Calculated properties

WC gives Pb2CdHgSn4Se8 (space group P2/m) (remark: doubtful: it includes the strain energy of another functional's geometry) a ΔH_mix relative to PbCdSn2Se4 (Cccm) and PbHgSn2Se4 (Cccm) of -1.454 meV/atom.